compound & symmetry & case & theory & result \\
\hline
delta-MoN & P6₃mc & - & WC & density of electronic states g(E) within roughly 0.4 eV on either side of the Fermi level 0.402 states/eV per atom \\
TaV₂WO₈ & Cmm2 & lattice fixed to that of TaNb₂WO₈ & PBEsol & density of electronic states g(E) within roughly 0.4 eV on either side of the Fermi level 0.426 states/eV per atom; spin polarisation of the electronic states near the Fermi level 28.54 % \\
RuCo₃Si₈ & C2/m & - & PBEsol & density of electronic states g(E) within roughly 0.4 eV on either side of the Fermi level 0.405 states/eV per atom \\
Zr₃Al₃C₅ & P6₃/mmc & lattice fixed to that of Ti₃Al₃C₅ & PBEsol & density of electronic states g(E) within roughly 0.4 eV on either side of the Fermi level 0.087 states/eV per atom \\